DFT results

Q: What does r²SCAN+rVV10 give for the etch step *TiCl2 + *Cl → TiCl3(g) (the Ti is an adatom, and takes Cl from the terrace) on Ti(0001) at a terrace loading of 5.1 Cl/nm² (cell area 1.19 nm²) (remark: not checked against measurements; a higher saddle may lie on the way; r2SCAN+rVV10's magnetism here may be an artefact)?
A: The activation barrier is 0.24 eV.

Task: estimate the DFT-r2SCAN result for an In atom (neighbours O at 2.08, 2.12, 2.18 and 2.27 Å; nearest metal Zn at 2.93 Å; 2.02 Å from the defect) with the most spin in its sphere at an O vacancy (charge +1; the missing O was bonded to 1 In and 2 Zn; nearest metals Zn at 1.9 Å, In at 2.0 Å, Zn at 2.9 Å, Zn at 3.3 Å and Zn at 3.4 Å) in amorphous indium zinc oxide with an atomic In:Zn ratio of 1:2 (remark: not checked against measurements; a learned potential made the glass; it may ionize in a larger cell; this method's Ga and In couplings were 30 to 70% too small in two measured radicals; the isotropic part lacks core polarization; this form is never the stable one in HSE06).
Answer: isotropic ¹¹⁵In hyperfine coupling 2479 MHz, principal ¹¹⁵In hyperfine value (smallest in size) 2425 MHz, principal ¹¹⁵In hyperfine value (middle in size) 2430 MHz and principal ¹¹⁵In hyperfine value (largest in size) 2583 MHz

Task: estimate the DFT-HSE06 result for P on the Ge site paired with the Si vacancy in zinc-blende SiGe (an ordered alloy, charge -2, spin 1/2, about Cs symmetry, nucleus: Si with 4 Ge at 2.40 to 2.44 Å, 4.44 Å from the atom with the most spin, mean of 2 alike) (remark: rough, as it's sensitive to the k-mesh; the isotropic part lacks core polarization).
Answer: isotropic ²⁹Si hyperfine coupling a -10.7 MHz and axial ²⁹Si hyperfine coupling b (A∥ = a + 2b) -1.69 MHz

Q: What does HSE06-D3(BJ)//r²SCAN+rVV10 give for the reaction C3H7Cl2Si* + H* → C3H8 + Cl2Si* at a full inhibitor layer of trichloro(propyl)silane (bound by Si(nPr)Cl3 + H* → SiC3H7Cl2* + HCl; 2.7 per nm²) on amorphous Al2O3 with 7.2 OH per nm² (1.11 nm² cell) (remark: r2SCAN+rVV10 missed its lab check on layers' densities and losses; a lower path may exist; one patch of a glass that a learned potential made; the saddle may be that of another motion; the slab has a lower form)?
A: The activation barrier is 2.46 eV.

Task: estimate the r²SCAN+rVV10 result for the band of the wag of SiH2 bonded to Ge and Si (one mode per cell) at the reacting site before the step SiH2* → SiH* + H* (bridging neighbouring atoms of two dimers in one row (Si and Ge)) on otherwise clean Si(001)-2×1 (2.4 nm² cell) (remark: not checked against measurements; this method's intensities are noisy on Si and Ge, and weak ones by twofold or more).
Answer: infrared intensity (per cell, field normal to the surface) 0.4 km/mol

Q: What does r²SCAN+rVV10 give for a lone Cu atom on free-standing graphene with a six-atom hole made by deleting a single ring (remark: not checked against measurements; the atom falls into the opening, which then holds it; leaving the opening costs more)?
A: The barrier to pass through the sheet from where it lands is 0.00 eV.

Q: What does HSE06 ΔSCF on r²SCAN+rVV10 geometries give for an F atom (bonded to Zr of the surface; accepting an H bond from O; one of 2 alike) of reacted ClF3 (split into ClF (on O) and 2 × F (on Zr)) on hydroxylated (-111) surface of monoclinic ZrO2 with 4.5 bridging OH groups per nm² (surface concentration Γ = 0.75 nm⁻²) (remark: not checked against measurements; other products may be lower)?
A: The core-level F 1s binding-energy shift (relative to F bonded to Cl in gaseous ClF3, the mean over its unlike such atoms) is -4.58 eV.

Q: What does dielectric-dependent range-separated hybrid r²SCAN give for Ga on S's site in free-standing monolayer 2H-MoS2?
A: The most stable charge with Fermi level in mid gap is 0.00 e, the highest stable charge is 1 e and the lowest stable charge is -1 e.

Task: estimate the DFT-HSE06 result for a Ru interstitial in anosovite-type tantalum(V) nitride (remark: a lower state may be missing; this method missed its lab check on levels).
Answer: zero phonon line (hole capture at charge +1) 1.30 eV and relaxation energy (hole capture at charge +1) 0.95 eV

Task: estimate the HSE06 on r²SCAN geometries result for an O atom (bonded to 1 In and 3 Zn; 2.47 Å from the defect) at an O vacancy (charge +2; the missing O was bonded to 1 In and 3 Zn; nearest metals Zn at 2.1 Å, In at 2.2 Å, Zn at 2.3 Å, Zn at 2.4 Å and In at 3.4 Å) in amorphous indium zinc oxide with an atomic In:Zn ratio of 1:3 (remark: such values missed their lab check; a learned potential made the glass; includes a lasting rearrangement of the glass).
Answer: quadrupole coupling C_Q of ¹⁷O 5.91 MHz

Q: What does ωB97M-V//PBE0-D3(BJ) give for the gas-phase reaction Y(iPr-amd)3 → Y(iPr-amd)2 + iPr-amd (iPr-amd: N,N'-diisopropylacetamidinato) (remark: not checked against measurements; the functionals disagree widely)?
A: The bond dissociation enthalpy at 298 K is 517.9 kJ/mol, the Gibbs energy of reaction at 298 K and 1 bar is 448 kJ/mol, the Gibbs energy of reaction at 500 K and 1 bar is 399 kJ/mol and the Gibbs energy of reaction at 700 K and 1 bar is 350 kJ/mol.

Q: What does DFT-HSE06 give for N on O's site in amorphous In-Ga-Zn oxide (In:Ga:Zn = 2:1:1) (mean over 3 sites with 3 In + 1 Zn around the defect's anion, Fermi level at the conduction band minimum, against ½N2 and ½O2) (remark: a learned potential made the glass; not checked against measurements, and a related check on crystals missed; a single hole may be bound too weakly)?
A: The formation energy (charge 0) is 5.06 eV.

Task: estimate the DFT-HSE06 result for a native O interstitial paired with a native O interstitial in α-quartz silica (charge -1, spin 1/2, about C1 symmetry, nucleus: Si with 4 O at 1.61 to 1.62 Å, 2.92 Å from the atom with the most spin) (remark: the isotropic part lacks core polarization).
Answer: principal ²⁹Si hyperfine value (smallest in size) 0.04 MHz, principal ²⁹Si hyperfine value (middle in size) 1.76 MHz and principal ²⁹Si hyperfine value (largest in size) 1.78 MHz

Task: estimate the DFT-r2SCAN result for a F interstitial paired with a F interstitial in IGZO (space group P2/m, no. 10) (cations ordered, energetically most favourable configuration at each charge) (remark: not checked against measurements).
Answer: lowest principal value of the elastic dipole (positive if it expands the crystal) (charge -2, Fermi level at the valence band top) 2.8 eV, middle principal value of the elastic dipole (positive if it expands the crystal) (charge -2, Fermi level at the valence band top) 19.4 eV and highest principal value of the elastic dipole (positive if it expands the crystal) (charge -2, Fermi level at the valence band top) 27.7 eV

Q: What does rev-vdW-DF2 with spin-orbit coupling give for antiparallel bilayer PtS2 with AbC AcB stacking (8 GPa out-of-plane compression, bottom-to-top site notation, anions capitalized) (remark: not checked against measurements)?
A: The mean electrostatic potential at the upper layer's atoms minus the lower's is 167.8 mV.

Task: estimate the ωB97M-V/SMD//B3LYP-D4 result for the second intermediate in the aqueous cleavage of the B-O bond of B(OH)2-OSi(OH)3 (a cluster model of borosilicate glass) by water (helped by F⁻) (3 further explicit waters, etchant at 1 mol/L, associative path; at this point: adduct).
Answer: B-O Wiberg bond order (bond to the leaving group) 0.79, intrinsic atomic orbital charge on the central B 0.88 e and intrinsic atomic orbital charge on the leaving O -0.92 e